Simulation summary

| Crystal | Space group | Functional | Result |
|---|---|---|---|
| AsIMgSr | R-3m | HSE06 | theoretical monolayer band gap 2.45 eV |
| MgGa2Te4 (magnesium gallium telluride) | R-3m | r2SCAN+rVV10 | theoretical monolayer band gap 0.51 eV; theoretical minimum direct band gap of the monolayer 0.52 eV; theoretical monolayer band gap with spin-orbit coupling 0.27 eV |
| HNbSe2 | R3m | r2SCAN+rVV10 | theoretical monolayer band gap 2.47 eV; theoretical minimum direct band gap of the monolayer 2.84 eV |
| AsLaOSe2 | P4/nmm | HSE06 | theoretical monolayer band gap 0.39 eV |
| BaCaBiI (barium calcium bismuth iodide) | R-3m | HSE06 | theoretical monolayer band gap 2.36 eV |
| tin(II) selenide (SnSe) | Cmcm | HSE06 | theoretical monolayer band gap 2.15 eV |
| C4H4CuN3O3 | Pnma | HSE06 | theoretical monolayer band gap 2.36 eV |
| CoFeSe2 (cobalt iron selenide) | P-4m2 | HSE06 | theoretical monolayer band gap 1.76 eV |